First-principles data

low-density a-InGaZnO4 model with ρ = 4.75 g·cm⁻³, In atom (neighbours O at 2.10, 2.10, 2.11, 2.19 and 2.20 Å; nearest metal In at 3.15 Å; 2.34 Å from the defect) at an O vacancy (charge +1; the missing O was bonded to 1 In, 2 Ga and 1 Zn; nearest metals Ga at 1.9 Å, Ga at 2.1 Å, In at 2.3 Å, Zn at 2.5 Å and Ga at 2.9 Å) / r²SCAN (remark: a learned potential made the glass; this form is never the stable one in HSE06) / Ns↑ − Ns↓ in the atom's PAW sphere: 0.006 electrons / atomic p spin population (PAW sphere): 0.002 electrons / d contribution to the atomic spin moment inside the PAW sphere: 0.002 electrons